First-principles data

SevenNet-l3i5 (machine-learned potential) predicts that ScHf5 (space group P-62m) has an average volume per atom of 22.7 A^3/atom.
DFT (PBEsol) gives a neutral interstitial N atom (N_i) in TiW (space group P21/m) (32 atoms per supercell) a density of states within about 0.4 eV of the Fermi energy of 1.085 states/eV per atom.
optB86b-vdW predicts that a Li2MgTl(1 1 0) slab (space group Fm-3m) (9.4 Å thick layer) has an electron work function of 3.63 eV.
DFT (PBE) gives a SOD-magnesium oxide(0 0 1) slab (9.4 Å thick layer) a computed band gap of 0.64 eV. As measured, bulk MgO (phase not stated) has a band gap of 7.8 eV (bulk value, approximate).
WC predicts that a fcc nickel(0 0 1) slab (10.4 Å thick layer) (remark: doubtful: it includes the strain energy of another functional's geometry) has a surface formation energy of 2.61 J m-2. In experiments on Ni (fcc, Fm-3m), the mean surface energy is 2.27 J/m² (value for 0 K).
PBE+D3(BJ) gives a sheet of Sn3SiS8 (space group C2/m) (2 layers) an E_vac − E_CBM of 5.34 eV.
DFT-LDA predicts that a 2D sheet of Hf3ZrS5Se3 (space group Pm) (1 ML) has an ionisation energy of 6.09 eV.
r2SCAN meta-GGA gives neutral antisite Pb on the Se sublattice (Pb_Se) in Pb2SSe (space group R-3m) (52-atom cell, chemical potentials of the pure elements) (remark: doubtful: it includes the strain energy of another functional's geometry) a ΔEf of 3.33 eV.
HSE06@PBE gives RbGaF4 (space group I-4m2) a computed band gap of 7.63 eV.
PET-OMAD-S (machine-learned potential) gives Ti2NP (space group R-3m) a bulk modulus B of 191 GPa.
DFT (PBEsol) gives an InAlO3(11-20) slab (space group R3c) (5.2 Å thick layer) an E_vac − E_CBM of 4.83 eV.
DFT-LDA predicts that a Br-for-Te substitution (Br_Te) in 1T-chromium ditelluride (on 1 of 18 sublattice sites) (remark: doubtful: it includes the strain energy of another functional's geometry) has an energy of substitution of -1.04 eV.
DFT-LDA gives a 2D sheet of beta-indium monoselenide (1 ML) a cleavage energy of 0.16 J m-2.
DFT (PBEsol) predicts that a Pb2SeTe(0 1 0) slab (space group Pmc21) (15.0 Å thick layer) has a surface formation energy of 0.25 J m-2.
PBE0 gives WMoS3Se (space group P3m1) a computed max. energy gap near EF of 1.958 eV and a computed E_LUMO − E_HOMO of 1.958 eV.
DFT-LDA predicts that an AgAl3(0 1 0) slab (space group P2/c) (11.5 Å thick layer) has an electron work function of 4.45 eV.